Relaxed structures from a DFT study of La on Sn's site in Zn2SnO4 (P4122)

They can include metastable forms and reference structures, such as a clean host or a free molecule. Learned potentials proposed many of the starting structures, and made any amorphous part.

A periodic cell (LaO160Sn39Zn80, charge +1), relaxed in r2SCAN with forces of up to 0.15 eV/Å left:
280
Lattice="6.133 12.266 -8.6148 6.133 12.266 8.6148 12.266 -6.133 -8.6148" pbc="T T T"
O 18.45 7.736 -15.241
Zn 17.102 6.148 -15.107
O 16.836 3.218 -13.022
O 16.872 6.085 -13.011
O 16.813 9.325 -12.994
Sn 15.352 4.723 -12.946
O 13.846 6.081 -12.876
Zn 18.376 10.903 -12.883
O 13.837 9.336 -12.835
O 19.953 9.348 -12.807
Zn 16.84 7.673 -11.833
O 15.205 4.569 -10.876
Zn 13.64 0.022 -10.79
Sn 13.711 3.077 -10.795
O 12.332 4.569 -10.842
Zn 13.641 6.131 -10.775
Sn 13.701 9.187 -10.765
O 12.312 10.68 -10.822
O 15.169 10.69 -10.84
O 18.446 10.704 -10.803
Zn 19.772 12.268 -10.761
O 12.329 1.586 -10.733
O 15.203 1.592 -10.698
O 12.317 7.698 -10.719
O 15.192 7.704 -10.685
O 18.453 7.696 -10.706
Sn 19.82 9.204 -10.742
O 18.454 13.833 -10.71
O 21.327 13.841 -10.691
Zn 10.675 10.457 -9.829
Zn 10.722 4.544 -9.706
Zn 16.829 4.582 -9.693
Zn 16.823 10.698 -9.692
Zn 12.027 -4.451 -8.782
O 13.428 -2.917 -8.824
O 13.824 0.117 -8.692
O 13.848 2.954 -8.72
O 13.829 6.19 -8.674
O 7.706 8.953 -8.707
O 13.837 9.066 -8.696
O 8.503 11.731 -8.662
O 19.97 12.33 -8.667
O 13.751 12.378 -8.655
O 19.98 15.186 -8.698
O 10.716 0.066 -8.559
Zn 12.26 1.423 -8.624
Sn 15.333 1.465 -8.625
O 16.825 6.193 -8.563
Sn 9.209 7.489 -8.613
Zn 12.266 7.488 -8.609
Zn 18.393 7.508 -8.608
Sn 15.325 7.564 -8.611
O 10.007 11.841 -8.574
O 16.809 12.318 -8.573
Zn 18.4 13.634 -8.615
Sn 15.333 13.698 -8.629
Sn 21.474 13.704 -8.625
O 10.691 2.919 -8.527
O 10.717 6.137 -8.547
O 10.692 8.97 -8.516
O 16.809 9.056 -8.535
Zn 12.348 13.866 -8.549
O 16.826 15.181 -8.543
Zn 13.743 -1.415 -7.506
Zn 7.692 4.54 -7.536
Zn 13.82 4.576 -7.539
Zn 13.794 10.724 -7.544
Zn 19.954 10.711 -7.541
Zn 19.963 16.813 -7.53
Zn 7.751 10.409 -7.378
O 15.462 13.845 -6.563
O 21.612 13.851 -6.556
O 9.375 -4.572 -6.522
O 9.337 1.567 -6.546
O 12.206 1.558 -6.512
O 15.463 1.58 -6.548
Sn 10.835 3.056 -6.455
Zn 17.017 6.126 -6.467
O 6.085 7.71 -6.516
O 9.333 7.686 -6.536
O 12.212 7.684 -6.502
O 15.466 7.7 -6.545
O 18.324 7.701 -6.521
Sn 4.698 9.201 -6.478
Sn 16.949 9.199 -6.467
Zn 16.983 12.271 -6.479
O 12.219 13.781 -6.505
O 18.334 13.822 -6.524
Sn 16.968 15.327 -6.472
Zn 17.024 18.388 -6.463
Sn 10.838 -3.059 -6.435
O 9.326 -1.586 -6.357
O 12.176 -1.541 -6.353
Zn 10.855 0.013 -6.449
O 9.336 4.536 -6.372
O 15.467 4.548 -6.374
O 12.212 4.553 -6.396
Zn 10.892 6.113 -6.446
Sn 10.835 9.17 -6.438
O 6.1 10.691 -6.425
O 12.149 10.73 -6.439
O 15.441 10.68 -6.386
O 18.311 10.712 -6.44
O 15.478 16.815 -6.379
O 18.345 16.823 -6.414
O 21.632 16.839 -6.401
Zn 10.835 12.267 -6.306
Sn 10.919 15.348 -6.333
O 12.245 16.869 -6.334
O 9.347 10.617 -6.249
O 9.482 13.818 -6.183
Zn 7.689 1.542 -5.393
Zn 13.82 1.561 -5.382
Zn 7.692 7.663 -5.367
Zn 13.831 7.678 -5.385
Zn 13.867 13.795 -5.36
Zn 19.96 13.842 -5.407
Zn 19.96 19.958 -5.382
Zn 7.698 13.807 -5.254
O 4.551 3.21 -4.4
O 10.683 3.191 -4.385
O 16.832 3.215 -4.381
O 4.581 6.087 -4.376
O 10.698 6.051 -4.354
O 16.834 6.062 -4.36
O 10.725 9.295 -4.353
O 16.804 9.326 -4.403
Zn 18.396 10.963 -4.388
O 16.796 12.226 -4.395
O 16.827 15.465 -4.404
O 16.84 18.322 -4.371
O 10.669 18.352 -4.373
Zn 6.119 -1.381 -4.322
Sn 9.179 -1.426 -4.293
O 10.676 -0.059 -4.341
O 13.82 -0.058 -4.251
Sn 9.196 4.682 -4.305
Zn 12.27 4.746 -4.303
Sn 15.331 4.692 -4.304
Zn 6.131 4.753 -4.317
O 19.95 9.385 -4.316
Zn 12.278 10.841 -4.286
Sn 15.328 10.819 -4.311
Zn 6.141 10.856 -4.293
O 13.819 12.181 -4.252
O 19.988 12.235 -4.272
O 10.731 15.526 -4.293
Sn 9.181 16.966 -4.297
Sn 15.335 16.95 -4.309
Zn 18.413 17.018 -4.323
O 7.672 -0.059 -4.234
O 7.7 3.185 -4.227
O 13.848 3.201 -4.216
O 7.699 6.055 -4.246
O 13.838 6.068 -4.247
O 7.71 9.308 -4.194
O 13.836 9.324 -4.222
Sn 9.222 10.781 -4.212
O 10.726 12.149 -4.237
O 7.703 12.158 -4.208
O 13.85 15.453 -4.226
O 19.999 15.488 -4.249
Zn 12.265 17.084 -4.246
O 13.854 18.344 -4.24
Zn 16.79 7.679 -3.259
Zn 16.842 19.937 -3.254
Zn 4.514 1.55 -3.246
Zn 10.698 1.555 -3.217
Zn 4.58 7.701 -3.245
Zn 10.704 7.653 -3.21
Zn 10.705 13.823 -3.192
Zn 16.844 13.829 -3.244
Zn 10.703 19.963 -3.239
Sn 19.764 9.252 -2.276
O 18.399 10.761 -2.337
O 2.809 1.605 -2.199
Sn 7.547 3.059 -2.172
O 9.053 4.534 -2.239
O 2.922 4.552 -2.248
O 6.186 4.562 -2.221
O 12.329 4.562 -2.206
O 15.212 4.555 -2.229
Zn 7.508 6.121 -2.152
Zn 13.65 6.122 -2.156
O 6.183 10.683 -2.193
O 9.05 10.652 -2.171
O 12.334 10.682 -2.179
O 15.184 10.679 -2.245
Zn 13.637 12.256 -2.151
Sn 13.704 15.323 -2.157
O 9.047 16.831 -2.224
O 12.343 16.84 -2.183
O 15.206 16.804 -2.24
Zn 13.665 18.396 -2.15
Sn 13.708 21.452 -2.168
Zn 7.452 0.004 -2.139
O 9.025 1.561 -2.076
Sn 13.704 3.065 -2.148
O 6.174 7.677 -2.087
O 9.048 7.687 -2.061
O 12.332 7.676 -2.097
O 18.455 7.671 -2.136
Sn 7.544 9.174 -2.128
Sn 13.697 9.186 -2.147
Zn 7.494 12.252 -2.125
O 9.046 13.846 -2.065
O 12.335 13.828 -2.09
O 15.201 13.832 -2.075
O 12.325 19.967 -2.119
O 15.209 19.959 -2.073
O 6.121 1.573 -2.034
O 15.195 7.705 -2.047
Zn 4.597 4.608 -1.073
Zn 10.703 4.563 -1.087
Zn 16.872 4.604 -1.082
Zn 10.726 10.695 -1.051
Zn 16.843 10.766 -1.122
Zn 10.706 16.841 -1.082
O 7.753 2.969 -0.092
O 7.685 6.184 -0.052
O 7.696 9.035 -0.068
O 13.804 9.041 -0.069
O 13.842 12.313 -0.054
O 7.707 15.19 -0.068
O 13.851 15.176 -0.086
O 13.832 18.407 -0.06
O 13.826 6.163 -0.045
O 16.882 6.264 0.034
Zn 6.126 7.503 0.016
Sn 9.192 7.549 0.005
Zn 12.243 7.482 -0.022
Sn 15.275 7.559 0.034
O 7.695 12.326 -0.047
Zn 12.275 13.637 0
Sn 9.201 13.693 -0.001
Sn 15.336 13.689 -0.006
O 10.706 18.465 0.045
Zn 12.277 19.754 -0.012
O 4.546 6.2 0.069
O 10.688 6.17 0.052
O 10.691 9.032 0.073
O 4.557 9.07 0.086
O 16.687 9.143 0.103
O 10.706 12.325 0.051
O 10.686 15.193 0.077
O 10.697 21.344 0.069
La 2.816 1.707 0.2
O 4.751 3.021 0.19
Zn 7.699 4.601 1.098
Zn 7.676 10.696 1.058
Zn 13.827 10.701 1.071
O 6.063 7.689 2.104
O 9.347 7.694 2.069
O 12.227 7.677 2.086
Sn 10.857 9.178 2.131
Zn 10.899 12.265 2.143
O 9.346 13.841 2.063
O 12.209 13.833 2.093
Sn 10.833 15.333 2.147
Zn 10.902 18.402 2.14
O 3.179 4.49 2.236
Zn 4.734 6.13 2.153
Sn 4.701 9.197 2.159
O 6.067 10.696 2.193
O 9.349 10.661 2.18
O 12.21 10.693 2.197
O 9.347 16.833 2.219
O 12.209 16.831 2.204
Zn 7.692 7.675 3.216
Zn 7.691 13.831 3.191
O 10.694 9.314 4.192
Sn 9.187 10.792 4.222
O 10.684 12.19 4.236
Zn 6.128 10.883 4.302
O 7.696 12.183 4.275
Sn 9.213 16.985 4.286
O 7.671 9.321 4.362
O 9.075 10.62 6.258
Zn 7.632 12.296 6.329
O 6.277 10.766 6.462

A periodic cell (LaO64Sn15Zn32, charge +1), relaxed in r2SCAN with forces of up to 0.22 eV/Å left:
112
Lattice="6.133 6.133 -8.6148 6.133 -6.133 -8.6148 -6.133 6.133 -8.6148" pbc="T T T"
Zn 4.734 6.124 -23.738
O 4.543 3.221 -21.665
Zn 6.106 4.747 -21.564
O 4.535 6.064 -21.642
O 7.689 3.202 -21.481
Zn 4.581 7.639 -20.523
O 2.95 4.553 -19.509
O 6.202 4.585 -19.477
Sn 7.579 3.094 -19.437
O 6.139 1.597 -19.263
O 9.038 1.584 -19.333
O 2.968 7.72 -19.315
Zn 4.596 4.565 -18.345
La 3.32 1.013 -17.396
O 1.632 2.85 -17.356
O 7.831 3.03 -17.356
O 7.636 0.172 -17.265
Sn 9.262 1.456 -17.279
O 1.554 6.129 -17.317
O 1.581 8.98 -17.341
O 10.701 0.061 -17.203
Zn 0.085 1.388 -17.218
O 4.592 6.156 -17.194
Sn 3.051 7.469 -17.232
Zn 6.35 1.727 -17.138
O 4.756 2.972 -17.123
Zn 1.566 4.471 -16.227
Zn 1.472 10.62 -16.189
O 9.345 1.597 -15.197
O 3.233 7.626 -15.176
O -0.053 7.702 -15.155
O 3.325 0.439 -15.101
O -0.085 1.558 -15.135
O 6.134 1.696 -15.105
O 3.045 1.912 -15.076
Sn -1.428 3.078 -15.099
Sn 4.724 3.202 -15.099
O -0.034 4.553 -15.053
Zn -1.349 6.129 -15.118
Zn 4.784 6.176 -15.068
Sn -1.442 9.194 -15.107
O 3.199 4.6 -15
O 6.13 4.641 -15.017
O -0.094 10.699 -15.027
Zn 5.225 0.087 -14.667
Zn 7.81 1.584 -13.952
Zn 1.576 7.701 -14.035
Zn 1.4 1.602 -13.892
O 4.563 -2.912 -13.036
Sn 3.037 -1.404 -13.01
Sn 9.166 -1.442 -12.966
O -1.574 3.211 -13.009
O 4.565 3.234 -13.024
Zn 0.036 4.773 -12.979
O -1.53 6.059 -13.014
O 4.583 6.094 -12.98
O 7.667 -2.906 -12.866
O 7.646 -0.08 -12.918
O 1.535 -0.045 -12.86
Sn 3.073 4.747 -12.926
Zn 6.135 4.743 -12.933
O 1.564 6.11 -12.853
Zn 6.103 -1.537 -12.778
O 4.625 -0.123 -12.802
O 7.75 3.211 -12.837
O 1.572 3.26 -12.826
Zn -1.537 7.71 -11.951
Zn 4.584 1.602 -11.829
O -3.251 7.662 -10.967
O 2.936 -1.573 -10.917
O -3.165 4.547 -10.853
O 6.174 4.514 -10.879
O 2.934 4.599 -10.851
Sn 7.617 -3.1 -10.754
O 6.232 -1.601 -10.767
Zn 1.391 0.013 -10.79
Zn 7.509 -0.026 -10.795
Sn 1.488 3.089 -10.775
Sn 7.571 3.051 -10.777
O 0.083 4.582 -10.825
Zn 1.345 6.18 -10.764
O 6.154 -4.534 -10.74
O 6.214 1.546 -10.739
O 0.048 1.635 -10.739
O 2.937 1.593 -10.704
Zn -1.518 3.885 -10.127
Zn 4.565 -1.561 -9.724
Zn 4.597 4.578 -9.702
O -4.731 6.005 -8.798
O 1.576 0.086 -8.712
O 1.595 2.949 -8.72
O 4.559 0.059 -8.588
Zn 6.14 1.345 -8.637
Zn 0.006 1.352 -8.628
Sn 3.079 1.447 -8.628
O -1.588 2.833 -8.556
O 4.564 2.928 -8.558
O 4.589 -3.196 -8.549
Zn 1.574 4.606 -7.6
Zn 1.602 -1.487 -7.545
O 3.206 1.574 -6.561
O -0.099 4.575 -6.553
O -0.038 1.599 -6.54
Sn -1.451 3.05 -6.488
O 3.227 -1.563 -6.392
O -3.056 4.293 -6.406
O 3.184 4.554 -6.419
Zn 1.566 1.571 -5.388
Sn 3.073 -1.406 -4.331
O 1.554 -0.076 -4.294
Zn -1.573 1.589 -3.256
Zn 1.228 0.022 -2.24

A periodic cell (LaO64Sn15Zn32, charge +1), relaxed in r2SCAN with forces of up to 0.17 eV/Å left:
112
Lattice="6.133 6.133 -8.6148 6.133 -6.133 -8.6148 -6.133 6.133 -8.6148" pbc="T T T"
Zn 4.737 6.155 -23.686
O 6.044 4.581 -23.591
O 4.537 3.26 -21.646
O 4.552 6.104 -21.577
Zn 6.095 4.743 -21.498
O 7.691 3.163 -21.424
O 2.91 4.581 -19.48
Sn 7.505 3.03 -19.361
O 6.171 4.552 -19.424
O 6.094 1.532 -19.309
O 9.015 1.545 -19.314
O 2.941 7.786 -19.263
Zn 4.559 4.635 -18.32
La 3.353 1.253 -17.691
O 1.506 2.967 -17.421
Sn 9.27 1.433 -17.257
O 7.717 2.884 -17.301
O 1.556 6.221 -17.288
O 1.606 9.108 -17.269
O 10.832 0.121 -17.184
Sn 3.071 7.563 -17.197
Zn 6.287 1.292 -17.124
Zn 0.079 1.537 -17.133
O 4.728 3.025 -17.134
O 4.567 6.192 -17.149
O 1.745 0.238 -16.338
Zn 1.514 4.544 -16.223
Zn 1.574 10.541 -15.929
O 2.636 0.978 -15.368
O 9.286 1.607 -15.177
Sn 4.806 3.166 -15.152
Zn 4.724 -0.095 -15.089
O 5.989 1.54 -15.081
O -0.166 1.615 -15.064
Sn -1.499 3.107 -15.061
Zn -1.344 6.146 -15.104
Zn 4.792 6.158 -15.067
O -0.054 7.739 -15.134
O 3.224 7.669 -15.128
Sn -1.45 9.232 -15.091
O 6.105 -1.603 -14.967
O 9.338 -1.528 -15.007
O 3.181 4.443 -15.031
O -0.064 4.562 -15.035
O 6.144 4.622 -15.026
Zn 7.689 1.603 -13.977
Zn 1.56 7.669 -13.992
Zn 1.374 1.483 -13.887
O 4.558 3.159 -13.091
O 4.562 -2.959 -12.955
O 4.508 -0.039 -13.014
O -1.613 3.232 -12.981
Zn 0.017 4.725 -12.957
Sn 3.06 4.658 -12.959
O 4.573 6.024 -12.991
O -1.533 6.065 -13.028
O 7.637 -2.811 -12.904
Sn 3.064 -1.48 -12.865
Sn 9.174 -1.381 -12.937
Zn 6.123 -1.294 -12.936
O 1.595 3.155 -12.856
Sn -3.057 4.739 -12.915
Zn 6.131 4.689 -12.946
O 1.579 6.042 -12.883
O 1.543 -0.125 -12.801
O 7.695 0.017 -12.846
O 7.717 3.249 -12.793
Zn -1.533 7.722 -12.029
Zn 4.601 1.554 -11.85
Zn 4.503 7.659 -11.859
Zn -1.56 1.575 -11.832
O -3.408 7.731 -11.213
O 6.14 -1.459 -10.856
O 0.105 4.533 -10.883
O 2.975 4.521 -10.889
Sn 7.475 -2.978 -10.834
O 2.902 -1.624 -10.813
Zn 7.508 0.077 -10.77
Sn 1.476 3.041 -10.783
O -3.194 4.707 -10.796
O 6.242 4.67 -10.788
Zn 1.375 6.114 -10.78
O 6.121 -4.521 -10.688
Zn 1.374 -0.027 -10.743
O 0.071 1.566 -10.717
O 2.958 1.564 -10.692
O 6.208 1.666 -10.704
Sn 7.606 3.156 -10.713
Zn 4.557 -1.53 -9.683
Zn -1.435 4.423 -9.696
Zn 4.581 4.618 -9.682
O 1.582 0.069 -8.681
O 1.585 2.93 -8.712
O 1.688 6.15 -8.693
O 4.577 0.089 -8.561
Zn 0.009 1.373 -8.617
Zn 6.132 1.416 -8.62
Sn 3.076 1.451 -8.622
O 4.545 -3.163 -8.523
O -1.556 2.875 -8.489
O 4.558 2.963 -8.541
O -1.204 5.927 -8.474
Zn 1.602 -1.548 -7.579
Zn 1.541 4.565 -7.533
O 3.218 1.609 -6.553
O -0.021 1.553 -6.512
O 3.195 -1.546 -6.378
Sn -1.39 3.026 -6.407
O -2.889 4.444 -6.301
Zn 1.593 1.639 -5.394
O 1.529 -0.091 -4.44
Zn 1.206 0.165 -2.526

A periodic cell (LaO64Sn15Zn32, charge +1), relaxed in HSE06 with forces of up to 0.17 eV/Å left:
112
Lattice="6.133 6.133 -8.6148 6.133 -6.133 -8.6148 -6.133 6.133 -8.6148" pbc="T T T"
Zn 4.833 6.153 -23.74
O 4.562 3.217 -21.658
Sn 3.103 4.717 -21.573
O 4.606 6.074 -21.64
Zn 6.144 4.725 -21.538
O 7.708 3.176 -21.418
O 2.943 4.542 -19.511
O 2.829 1.624 -19.437
Sn 7.548 3.058 -19.375
O 6.201 4.56 -19.437
O 6.137 1.577 -19.259
O 9.025 1.569 -19.268
O 2.953 7.709 -19.31
Zn 4.602 4.592 -18.306
O 1.184 3.203 -17.462
O 7.723 2.958 -17.307
O 1.565 6.215 -17.322
O 1.586 8.986 -17.35
O 7.616 0.116 -17.245
O 10.727 0.137 -17.22
Sn 9.153 1.434 -17.21
Zn 6.191 1.607 -17.159
O 4.565 6.179 -17.162
Sn 3.077 7.535 -17.246
La 2.829 1.72 -17.042
O 4.739 3.026 -17.024
Zn 1.486 4.694 -16.135
Zn 1.614 10.43 -16.011
O 0.05 1.599 -15.265
O 9.388 1.571 -15.175
O 3.188 7.697 -15.175
O 5.987 -1.524 -15.076
O 6.071 1.528 -15.12
Sn -1.401 3.066 -15.097
Zn 4.743 6.127 -15.074
Zn -1.387 6.162 -15.076
O -0.064 7.728 -15.137
Sn -1.445 9.214 -15.099
O -0.047 10.691 -15.057
O 9.353 -1.557 -15.021
O 3.179 4.492 -14.973
O -0.087 4.592 -14.997
O 6.103 4.601 -14.962
O 3.203 -1.648 -14.868
Zn 4.664 0.022 -14.944
Sn 4.779 3.091 -14.946
O 3.338 1.585 -14.812
Zn 7.735 1.551 -14.003
Zn 1.548 7.673 -13.989
Zn 1.563 1.545 -13.874
O -1.561 3.175 -13.058
O 4.56 -2.966 -12.991
Zn 6.155 -1.34 -12.989
O -1.589 6.052 -12.984
O 4.529 6.069 -12.977
O 7.706 -2.874 -12.934
O 4.56 -0.099 -12.893
O 7.743 -0.059 -12.898
O 7.703 3.188 -12.865
O 4.601 3.28 -12.911
Sn 3.044 4.699 -12.908
Zn -0.019 4.758 -12.906
Zn 6.128 4.816 -12.861
Sn 3.085 -1.482 -12.843
O 1.574 -0.111 -12.836
O 1.567 3.219 -12.796
O 1.552 6.065 -12.848
Zn -1.541 1.541 -11.864
Zn -1.603 7.69 -11.865
Zn 4.529 7.671 -11.853
Zn 4.572 1.564 -11.833
O -3.175 4.483 -10.985
Sn 7.523 -3.018 -10.901
O 6.165 -1.523 -10.935
O 6.217 -4.596 -10.763
O 2.913 -1.606 -10.817
Zn 1.37 0.003 -10.755
Zn 7.516 0.011 -10.8
Sn 7.591 3.063 -10.799
O 0.065 4.559 -10.8
O 2.926 4.576 -10.839
O 6.306 4.644 -10.755
O 0.073 1.59 -10.714
O 2.925 1.595 -10.674
O 6.214 1.593 -10.743
Sn 1.452 3.08 -10.744
Zn 1.338 6.146 -10.746
Zn -1.586 4.339 -9.822
Zn 4.6 -1.496 -9.721
Zn 4.611 4.602 -9.711
Zn 5.908 -4.462 -8.811
O 1.578 0.095 -8.665
O 1.587 2.946 -8.694
O -3.743 5.621 -8.67
O 4.573 0.101 -8.575
Zn 0 1.383 -8.604
Zn 6.136 1.409 -8.639
Sn 3.075 1.462 -8.623
O -2.281 5.719 -8.58
O 4.446 -3.143 -8.537
O -1.575 2.856 -8.507
O 4.555 2.956 -8.541
Zn 1.556 -1.514 -7.535
Zn 1.53 4.59 -7.526
O 3.216 1.594 -6.57
O -0.074 1.571 -6.506
O 3.224 -1.6 -6.415
Sn -1.45 3.044 -6.438
Zn 1.568 1.565 -5.418
Sn 3.061 -1.478 -4.392
O 1.594 -0.078 -4.324
Zn 1.543 0.039 -2.278

A periodic cell (LaO64Sn15Zn32, charge -1), relaxed in HSE06 with forces of up to 0.18 eV/Å left:
112
Lattice="6.133 6.133 -8.6148 6.133 -6.133 -8.6148 -6.133 6.133 -8.6148" pbc="T T T"
Zn 4.757 6.144 -23.703
O 6.027 4.55 -23.606
O 4.535 3.216 -21.635
O 4.553 6.076 -21.593
O 7.705 3.208 -21.454
Zn 6.116 4.756 -21.531
O 2.933 4.553 -19.476
Sn 7.556 3.07 -19.391
O 6.205 4.571 -19.446
O 6.184 1.582 -19.349
O 9.04 1.597 -19.298
O 2.942 7.724 -19.288
Zn 4.593 4.56 -18.285
O 1.412 3.001 -17.363
O 7.735 0.083 -17.289
O 7.737 2.954 -17.328
O 1.565 6.204 -17.289
O 1.578 9.022 -17.325
O 10.661 0.084 -17.176
La 3.063 1.182 -17.236
Zn 6.16 1.411 -17.205
Sn 9.198 1.46 -17.233
O 4.567 6.203 -17.176
Sn 3.066 7.546 -17.232
O 4.718 3 -17.1
Zn 1.538 4.561 -16.18
Zn 1.469 10.632 -16.148
O 9.358 1.597 -15.168
O 3.189 7.723 -15.176
O -0.052 1.583 -15.115
O 6.121 1.605 -15.087
Sn -1.424 3.071 -15.072
Sn 4.716 3.082 -15.067
Zn -1.39 6.132 -15.082
Zn 4.751 6.136 -15.076
O -0.088 7.715 -15.129
Sn -1.467 9.202 -15.073
O 3.173 -1.576 -15.012
O 9.323 -1.578 -14.984
Zn 4.862 0.023 -15.01
O -0.073 4.572 -15.019
O 3.198 4.554 -14.99
O 6.08 4.587 -15.003
O 3.307 1.585 -14.93
Zn 1.584 1.569 -13.971
Zn 7.734 1.569 -13.979
Zn 1.544 7.691 -14.004
O 4.504 -2.932 -13.033
O -1.574 3.207 -13.01
O 4.577 3.242 -12.99
O -1.562 6.06 -12.988
O 4.551 6.081 -12.987
O 7.688 -2.89 -12.858
Sn 3.055 -1.429 -12.943
Zn 6.138 -1.399 -12.909
Sn 9.193 -1.426 -12.922
O 1.562 -0.073 -12.862
O 4.574 -0.091 -12.941
O 7.715 -0.052 -12.863
Sn -3.055 4.704 -12.909
Sn 3.074 4.707 -12.931
Zn 6.126 4.733 -12.941
Zn 0.015 4.756 -12.934
O 1.58 6.074 -12.872
O 1.598 3.217 -12.829
O 7.761 3.201 -12.817
Zn 4.596 1.572 -11.865
Zn -1.585 7.701 -11.879
Zn 4.53 7.702 -11.872
Zn -1.545 1.558 -11.845
O 2.92 -1.583 -10.875
O 0.105 4.55 -10.86
O 6.178 4.521 -10.881
O 2.942 4.555 -10.867
O -3.309 7.717 -10.921
O 6.142 -4.53 -10.763
Sn 7.549 -3.054 -10.78
O 6.186 -1.548 -10.847
Zn 1.389 -0.001 -10.768
Zn 7.513 0.003 -10.774
Sn 1.465 3.068 -10.775
Sn 7.586 3.079 -10.763
O -3.174 4.557 -10.84
Zn 1.375 6.144 -10.762
O 0.087 1.582 -10.72
O 2.942 1.59 -10.677
O 6.216 1.582 -10.725
Zn 4.577 -1.548 -9.709
Zn -1.471 4.499 -9.703
Zn 4.599 4.606 -9.694
O -4.884 5.979 -8.763
O 1.578 0.079 -8.668
O 1.589 2.943 -8.712
Zn 6.105 -4.722 -8.646
O 4.554 0.079 -8.568
Zn 0.003 1.383 -8.612
Sn 3.066 1.448 -8.617
Zn 6.129 1.384 -8.622
O 4.528 -3.18 -8.521
O -1.578 2.889 -8.525
O 4.544 2.943 -8.523
O -1.251 5.98 -8.473
Zn 1.554 -1.547 -7.526
Zn 1.532 4.606 -7.542
O 3.19 1.59 -6.557
O -0.085 1.583 -6.51
Sn -1.456 3.078 -6.472
O 3.211 -1.584 -6.361
O -0.047 4.521 -6.355
Zn 1.536 1.572 -5.369
O 1.558 -0.092 -4.294
Zn 1.27 0.023 -2.226

A periodic cell (LaO64Sn15Zn32, net moment 1 μB), relaxed in HSE06 with forces of up to 0.16 eV/Å left:
112
Lattice="6.133 6.133 -8.6148 6.133 -6.133 -8.6148 -6.133 6.133 -8.6148" pbc="T T T"
Zn 4.756 6.144 -23.706
O 6.019 4.551 -23.608
O 4.522 3.221 -21.641
O 4.538 6.075 -21.599
O 7.699 3.197 -21.451
Zn 6.103 4.759 -21.533
O 2.925 4.552 -19.488
Sn 7.55 3.069 -19.393
O 6.197 4.568 -19.45
O 6.161 1.576 -19.302
O 9.039 1.6 -19.306
O 2.937 7.719 -19.293
Zn 4.586 4.562 -18.294
O 1.493 2.95 -17.359
O 7.729 0.112 -17.289
La 3.115 1.165 -17.28
O 7.756 2.968 -17.33
O 1.551 6.187 -17.294
O 1.576 9.022 -17.327
O 10.673 0.08 -17.181
Sn 9.224 1.469 -17.246
O 4.559 6.195 -17.172
Sn 3.048 7.527 -17.238
Zn 6.236 1.505 -17.149
O 4.726 2.979 -17.104
Zn 1.537 4.544 -16.187
Zn 1.453 10.634 -16.154
O 9.353 1.597 -15.178
O 3.177 7.73 -15.182
O -0.054 1.579 -15.117
O 6.106 1.623 -15.081
Sn -1.428 3.069 -15.072
Sn 4.699 3.115 -15.069
Zn -1.39 6.129 -15.092
Zn 4.756 6.163 -15.07
O -0.097 7.715 -15.135
Sn -1.477 9.201 -15.076
O 3.157 -1.554 -15.002
O 9.31 -1.577 -14.994
O 3.31 1.572 -14.969
O -0.071 4.566 -15.03
O 3.191 4.559 -14.991
O 6.075 4.602 -15.009
Zn 4.806 0.115 -14.857
Zn 1.576 1.566 -13.977
Zn 7.743 1.576 -13.978
Zn 1.53 7.687 -14.012
O 4.529 -2.9 -13.056
O -1.578 3.211 -13.012
O 4.57 3.246 -12.999
Zn 0.018 4.754 -12.95
O -1.559 6.061 -12.993
O 4.548 6.091 -12.992
O 7.648 -2.871 -12.876
Sn 3.032 -1.436 -12.928
Zn 6.117 -1.412 -12.886
Sn 9.179 -1.426 -12.936
O 1.553 -0.069 -12.861
O 4.561 -0.094 -12.889
O 7.684 -0.064 -12.884
Sn -3.058 4.711 -12.92
Sn 3.067 4.715 -12.928
Zn 6.125 4.733 -12.942
O 1.572 6.08 -12.87
O 1.6 3.216 -12.839
O 7.758 3.209 -12.816
Zn -1.551 1.554 -11.857
Zn -1.576 7.705 -11.9
Zn 4.533 7.716 -11.882
Zn 4.588 1.597 -11.837
O 2.913 -1.589 -10.871
O 6.184 4.528 -10.873
O 0.105 4.552 -10.865
O 2.938 4.563 -10.867
O -3.302 7.717 -10.93
O 6.142 -4.52 -10.76
Sn 7.556 -3.056 -10.785
O 6.188 -1.557 -10.827
Zn 1.376 0 -10.766
Zn 7.501 0.004 -10.781
Sn 1.472 3.067 -10.789
Sn 7.587 3.077 -10.764
O -3.167 4.561 -10.841
Zn 1.37 6.149 -10.761
O 0.077 1.591 -10.725
O 2.936 1.588 -10.678
O 6.214 1.585 -10.723
Zn -1.485 4.362 -9.8
Zn 4.568 -1.544 -9.703
Zn 4.594 4.598 -9.697
O -4.842 6.006 -8.76
O 1.565 0.087 -8.67
O 1.582 2.948 -8.725
Zn 6.116 -4.724 -8.638
O 4.544 0.081 -8.571
Zn -0.005 1.384 -8.617
Zn 6.12 1.383 -8.624
Sn 3.058 1.452 -8.616
O 4.551 -3.184 -8.524
O -1.597 2.875 -8.539
O 4.538 2.942 -8.525
O -1.181 5.855 -8.42
Zn 1.57 4.611 -7.581
Zn 1.561 -1.53 -7.525
O 3.179 1.59 -6.559
O -0.096 1.632 -6.519
Sn -1.496 3.1 -6.497
O -0.121 4.625 -6.496
O 3.212 -1.581 -6.367
Zn 1.529 1.575 -5.379
O 1.556 -0.085 -4.3
Zn 1.25 0.033 -2.243
